DFT results

Crystal, Space group, Theory, Electron effective mass along the a axis [m_0], Electron effective mass along the c axis [m_0], Electron m* (∥ b) [m_0]
SrCaMgAs2, Cmc21, r2SCAN+rVV10, 0.17, 0.75, 0.91